Al1 Ca1 Mg1 (No. 129), under an applied pressure of 2 GPa by r2SCAN => frequency of the lowest Γ-point optical mode (negative values denote imaginary frequencies) 123.2 cm^-1
Ca2 S2 Se2 Sn1 (No. 55) by HISS => Voigt–Reuss–Hill shear modulus 30.43 GPa, polycrystalline Young's modulus (Hill) 76.84 GPa, maximum phonon frequency at Γ (simulation cell) 319.3 cm^-1, ν$_{H}$ 0.263, polycrystalline longitudinal sound velocity 4.796 km/s, S-wave velocity of the polycrystalline material 2.721 km/s
Al1 Ga1 N1 P1 (No. 156), uniaxial ε_[0001] = +4.5%, ε$_{⊥}$ = 0 by MACE-MPA-0+D3(BJ) (machine-learned potential) => strain energy 18.45 meV per atom, σ$_{uniaxial}$ (tensile > 0) 8.369 GPa
P1 Ru1 Sr1 (No. 129), (001) in-plane biaxial strain of -0.8% by SevenNet-0 (machine-learned potential) (remark: without LO-TO splitting) => highest-frequency Γ mode without LO–TO splitting 349 cm^-1
Ag2 K1 O4 Rb1 (No. 38), under an applied pressure of 10 GPa by r2SCAN (remark: without LO-TO splitting) => highest-frequency Γ mode without LO–TO splitting 639 cm^-1
RbKPb2S3 (Cm) by r2SCAN => electron effective mass 0.75 m₀
Al2 Cu1 Ir1 Ru2 (No. 22) by HSE06 => E$_{f}$ -0.2 eV per atom
Al3 Ge2 Rh1 Zr3 (No. 189) by PBEsol => C$_{33}$ 222.3 GPa, C$_{44}$ 88.36 GPa, ν$_{H}$ 0.315, polycrystalline longitudinal sound velocity 5.764 km/s, S-wave velocity of the polycrystalline material 2.995 km/s, elastic-constant Debye temperature T$_{D}$ 388.3 K
Bi1 F8 Hg1 Sb1 (No. 8) by LDA => m$_{h}$* (harmonic average over directions) 1.835 m₀
Ta2 V1 W1 (No. 123) by PBEsol => E$_{f}$ 0.0 eV per atom
Mn3 Pt1 (No. 99) by HSE06 (remark: not the ground state) => E$_{f}$ -0.5 eV per atom
Nb7Pt (I4/mmm) by r2SCAN (remark: without LO-TO splitting) => highest-frequency Γ mode without LO–TO splitting 240 cm^-1
perovskite-type SmRh$_{3}$B by PBEsol+DMFT (remark: 4f levels left out) => computed band-gap energy 0.0 eV
Mg2ZnAs2 (P3m1), -1.5% biaxial strain in the (0001) plane by LDA => strain energy 4.243 meV per atom, avg. in-plane stress (+ = tension) -2.396 GPa
InHBrI (R3m), on the lattice of YHBrI by HSE06+D3(BJ) (remark: without LO-TO splitting) => highest-frequency Γ mode without LO–TO splitting 914 cm^-1
Ag1 Be1 Cu1 S4 Si1 (No. 82) by BEEF-vdW => atomic volume 18 A^3/atom